Compound & Case & Method & Remark & Stable charge with the Fermi level at the VBM of monolayer MoS2 [e] & Stable charge with the Fermi level at the CBM of monolayer MoS2 [e] \\
\hline
an S vacancy near the interface of h-BN on monolayer MoS2 & 1.5 Å into the monolayer MoS2 from interface 1 & TASK & one site in one model; shallow levels aren't counted; the defect moves or rebonds away from this site; includes a wider rearrangement of the stack; a broken-symmetry spin state & 0.00 & -1 \\